DFT results

gamma-copper(II) molybdate, substitutional Ag on the Cu site (site 2 of 3), 1 in 6
functional: r2SCAN
net spin moment of the cell: 4 μB
largest spin moment on one atom: 0.688 μB

O4SbV [I4_1md, No. 109], neutral O monovacancy (next to 1 Sb and 2 V), 24-atom cell
functional: r2SCAN-L
net spin moment of the cell: 8 μB
largest spin moment on one atom: 1.839 μB

cupric hexafluorosilicate (CuSiF6) [P-1, No. 2], substitutional O on the F site (site 1 of 3), 16.7% O
functional: mBJ
net spin moment of the cell: 2 μB
largest spin moment on one atom: 0.882 μB

Rb2TeN2 [C2/c], neutral Rb vacancy, 30-atom cell
functional: r2SCAN+rVV10
net spin moment of the cell: 0.999 μB
largest spin moment on one atom: 0.203 μB